Calculated properties

At the transition-state theory on r2SCAN+rVV10 level, a single Al adatom on Al(111) with the in-plane lattice compressed by 1.5% in both directions (remark: not checked against measurements; only a scale, as the barrier is under 3 kT) shows a single-path hopping rate in the most favorable direction at 25 °C of 8.1e+11 s⁻¹, a single-path hopping rate in the most favorable direction at 100 °C of 1.1e+12 s⁻¹, a single-path hopping rate in the most favorable direction at 250 °C of 1.5e+12 s⁻¹ and a single-path hopping rate in the most favorable direction at 400 °C of 1.8e+12 s⁻¹. According to transition-state theory on PBEsol, a single indium atom on the (100) face of molybdenum (remark: the same calculation in r2SCAN+rVV10 missed its lab check on barriers) has a single-path hopping rate in the most favorable direction at 25 °C of 0.0024 s⁻¹, a single-path hopping rate in the most favorable direction at 100 °C of 2.7 s⁻¹, a single-path hopping rate in the most favorable direction at 250 °C of 8100 s⁻¹ and a single-path hopping rate in the most favorable direction at 400 °C of 680000 s⁻¹.